When CH$_{3}$C(CH)CH$_{2}$_ad on N-term. ε-TaN(10$\bar{1}$1) is calculated with rev-vdW-DF2, the closest C(ads)–Ta(surf) contact is 2.15 Å, the closest H(ads)–Ta(surf) contact is 2.22 Å, the r(C–H) within the adsorbate is 1.14 Å and the r$_{max}$(C–C), adsorbate-internal bonds is 1.53 Å.

We ran r²SCAN on HSE06 geometries on nitrogen-site carbon (CN) in wurtzite aluminum nitride (#186) (charge 0, spin 1/2, about Cs symmetry, nucleus: N with 4 Al at 1.89 to 1.92 Å, 3.01 Å from the atom with the most spin, mean of 2 alike) and found that its e²Qq/h (¹⁴N) is 0.26 MHz and its local spin population from Voronoi analysis is 0.052 electrons.

We ran HSE06 on r²SCAN geometries on an In atom (bonded to 6 O at 2.08 to 2.49 Å) in amorphous InGaZnO_x (In/Ga/Zn molar ratio 2/1/2) (defect-free, melt-quenched sample 2) (remark: such values missed their lab check, which had only other elements; a learned potential made the glass) and found that its ¹¹⁵In NQCC (C_Q) is 281 MHz.

When B migration by the interstitial mechanism in TiSi2 (Fddd) is calculated with RPBE on rescaled r²SCAN geometries (remark: not checked against measurements), the 3D migration energy barrier E$_{m}$ without zero-point correction is 1.84 eV and the E$_{m}$ for 3D diffusion (incl. r2SCAN ZPE) is 1.81 eV.

When N_O in low-density a-InGaZnO$_{4}$ (5.53 g/cm³) (mean value over the sites) is calculated with DD-PBE0 (remark: a learned potential made the glass; not checked against measurements, and a related check on crystals missed; a single hole may be bound too weakly), the transition level ε(+/0) measured down from the CBM is 1.35 eV, the transition level ε(0/-) measured down from the CBM is 1.34 eV, the transition level ε(+/0) measured from the VBM is 2.26 eV and the transition level ε(0/-) measured from the VBM is 2.28 eV.

When fcc lead is calculated with r²SCAN + Boltzmann transport (remark: the phonons aren't converged; the lattice has imaginary phonons at 295 K in one or more functionals), the phonon-limited electron mean free path at 295 K, calculated as ρλ divided by the phonon-limited resistivity is 4.59 nm and the current-weighted mean electron scattering length λ$_{mfp}$ at 295 K is 5.26 nm.

When a Si dangling-bond site (backing atoms Si, Si, O) with incorporated chlorine in the vicinity of the interface of HfO$_{2}$ with (001)-oriented Si (top interface HfO$_{2}$/Si(001), no. 1, 0.5 Å on the Si side) is calculated with DFT (r2SCAN) (remark: one site in one model; the site was built around H, so may be tight; a lower structure may be missing; the passivant also bonds to other atoms; not checked against measurements), the passivation energy relative to Cl$_{2}$ molecules (negative if exothermic) with the Fermi level at Si midgap is -2.67 eV and the reaction energy for passivation by HCl with release of 1/2 H$_{2}$ (E$_{F}$ at Si mid-gap, negative = exothermic) is -1.70 eV.

We ran one-shot HSE06 on r²SCAN+rVV10 orbitals and geometries on a slab model of the monoclinic ZrO$_{2}$ (110) surface (P21/c, free-standing, 3 cation layers) (pristine surface) (remark: not checked against measurements; the k-mesh can miss a band edge) and found that its surface ionization potential on the side where the vacuum level lies higher is 6.27 eV, its ionisation potential referenced to the lower of the two faces' vacuum levels is 6.17 eV, its E$_{EA}$ on the high-vacuum-level side of the film is 1.61 eV, its electron affinity χ at the face with the lower vacuum level is 1.51 eV and its calculated bandgap energy (counting any surface states) is 4.7 eV.

We ran hybrid DFT (HSE06) on a threefold-coordinated Ga with a dangling bond, bonded to two As and one O, near the interface of Al$_{2}$O$_{3}$ on the Ga-terminated GaAs(001) surface (0.8 Å into the GaAs from interface 1, the upper cation-terminated (001) face of GaAs against Al2O3, total charge +1, reaction: Ga-H + H on an anion → bare Ga + H2) (remark: one path at one site in one model; not checked against measurements) and found that its forward reaction barrier is 0.77 eV, its barrier height for the reverse reaction is 0.06 eV and its total-energy change from initial to final state is 0.71 eV.

When the etch step (*Si)2SiCl2 + Cl(g) → (*Si)SiCl3 + *Si• (Cl• breaking the Si-Si back bond; once the site has reacted with 1 Cl2) on (2×1)-reconstructed Si(100) carrying one Cl on every dimer atom (lateral cell area of 1.18 nm²) is calculated with rev-vdW-DF2//r²SCAN+rVV10 (remark: r2SCAN+rVV10 missed its lab check on barriers; includes the strain of a crowded layer; semilocal DFT tends to lower or remove radicals' barriers; the path was followed in a higher electronic state; the saddle may be that of another motion; without the halogen atom's spin-orbit coupling), the transition-state energy vs. reactants at infinite separation is -0.45 eV.

We ran rev-vdW-DF2 on CH$_{3}$CCH adsorbed on Al$_{3}$Sc(111) exposing both Al and Sc atoms (remark: this method missed its lab check on binding energies) and found that its ΔG$_{ads}$ (harmonic approximation, 200 °C, 10 Pa) is -0.94 eV, its ΔG$_{ads}$ (harmonic approximation, 300 °C, 10 Pa) is -0.68 eV and its ΔG$_{ads}$ (harmonic approximation, 400 °C, 10 Pa) is -0.43 eV.

When SiClF2 adsorbed on Si-terminated NbSi2(10-12) is calculated with rev-vdW-DF2 (remark: this method missed its lab check), the energy of formation from HF(g), SiH$_{4}$(g), HCl(g) and H$_{2}$(g) is -4.07 eV.

When the gas-phase dissociative ionization e⁻ + Hmmp → CH3OCH2C(CH3)OH + CH3⁺ + 2 e⁻ (parent molecule: 1-methoxy-2-methyl-2-propanol) is calculated with PBE0-D3(BJ)//ωB97X-D3(BJ), the 0 K thermochemical threshold energy is 13.42 eV.

When [Ti(H$_{3}$SiO$_{4}$)(OH)$_{2}$(H$_{2}$O)$_{3}$]+ (solvent: water) (octahedral, singlet, ligand bound by 1 O, protonated at O ×3; ligand, in any protonation state: silicate) is calculated with B3LYP-D4/C-PCM with 12 explicit outer waters, the average distance between Ti and the ligand's coordinating O is 1.848 Å, the Ti–O(H) bond length (avg.) is 1.825 Å, the mean Ti–O(aqua) distance is 2.169 Å, the number of solute–outer water hydrogen bonds with the solute as donor is 10 and the total number of HBs accepted from the outer solvating waters is 6.

When the aqueous cleavage of the As-O bond of As(OH)2-OAs(OH)2 (a cluster model of the native oxide of a III-V compound of As) by water (microsolvated by 3 additional waters, in pure water, associative channel) is calculated with LC-ωPBE-D3(BJ)/SMD//B3LYP-D4 (remark: this method missed its lab check), the G(reactant complex) − G(separated reactants) at 25 °C is 16.3 kJ/mol, the Gibbs free energy of the intermediate (adduct) relative to the separated reactants at 25 °C is 86.6 kJ/mol and the Gibbs free energy change from the separated reactants to the product complex at 25 °C is 10.4 kJ/mol.

We ran DFT (r2SCAN) on the nitrogen–fluorine complex (NO–FO) in cubic yttria (#206) (charge 0, C1 symmetry, atom: the defect's N, with 4 Y as neighbours) and found that its Einstein wavenumber ν̃_E in the stiffest direction with the remaining atoms held fixed is 596 cm⁻¹, its single-atom vibrational frequency along the axis of intermediate stiffness with all other atoms frozen is 476 cm⁻¹ and its ν̃_E (softest axis, all other atoms fixed) is 466 cm⁻¹.